Simulation summary

| crystal | system | functional | remark | result |
|---|---|---|---|---|
| Pd diffusion along the coincidence interface of Rh(111) with Ti-terminated TiN(111) | matched at 16:13 surface cells, rotated by 13.9°, TiN strained by -0.4% and -0.4% | r2SCAN meta-GGA | this method missed its lab check; an idealized interface; metastable, as the host can rebuild around the defect | segregation energy from its most stable site in bulk Rh (negative if bound) -0.17 eV |
| the gas-phase protolysis TiCpCl3 + HCOOH → Ti(HCOO)Cl3 + CpH | - | ωB97M-V//ωB97X-D3(BJ) | this method missed its lab check on activation energies | activation enthalpy at 298 K (from separated reactants, singlet path) 136.6 kJ/mol |